{"formula": "BiPSeTe2", "case": "isolated sheet", "xc": "DFT (r2SCAN)", "remark": "doubtful", "ionisation energy [eV]": 5.2}
{"formula": "Au4InBi", "sg": "P-6m2", "xc": "PET-OMat-S (machine-learned potential)", "atomic volume [Å^3/atom]": 21}